* 4H-silicon carbide (P63mc, #186), Cl-on-C substitution next to interstitial N (Cl_C–N_i): HSE06 net spin moment (charge 0) 0 μB, net spin moment (charge -1) 1 μB